First-principles data

CdI2-type silicon disulfide by derived from a calculation of masses (PBEsol's bands fitted to HSE06's, without spin-orbit coupling) => limited electron density-of-states effective mass (HSE06) 1.78 m0